DFT results

* aminated monoclinic HfO2(001), with 3.8 bridging NH2 and 3.8 bridging OH per nm², band of the bend of OH bonded to two Hf and Mo (the lower in wavenumber of 2 such; 2 modes per cell) at the reacting site after the step N-H* + MoO2Cl2 → N-MoO2Cl* + HCl, 1.1 nm² cell: PBEsol (remark: such values missed their lab check in r2SCAN+rVV10; the product may have lower forms; less sure, as it couples to atoms that were held) harmonic wavenumber (intensity-weighted mean) 579 cm-1
* SiO2(101) (α-cristobalite, 4.9 single silanols/nm²), band of the O-H stretch of hydrogen-bonded OH bonded to Si (one mode per cell) at the reacting site before the step O-MoCl4* + N2H4 → O-MoCl3(NHNH2)* + HCl (earlier: MoCl5 binds at O-H and loses Cl as HCl), cell area 1.6 nm²: r²SCAN+rVV10 (remark: such values missed their lab check in r2SCAN+rVV10) harmonic wavenumber 3635 cm-1, harmonic wavenumber with D in place of H 2649 cm-1
* β-Si3N4(0001) surface terminated with 6.0 NH2 and 6.0 NH per nm², band of the wag of NH2 bonded to Hf and Si (mixed with the Si-N stretch of NH2 bonded to Hf and Si; the 2nd highest in wavenumber of 3 such; one mode per cell) at the reacting site after the step N-HfCl3* + N2H4 → N-HfCl2(NHNH2)* + HCl (earlier: HfCl4 binds at N-H and loses Cl as HCl), cell area 1.5 nm²: rev-vdW-DF2 (remark: such values missed their lab check in r2SCAN+rVV10; the product may have lower forms) harmonic wavenumber 818 cm-1